According to DFT (r2SCAN), Cu3AgGe4P4S4 (R3m) has a mixing enthalpy with respect to R3m CuGePS and R3m AgGePS of 14.46 meV atom⁻¹.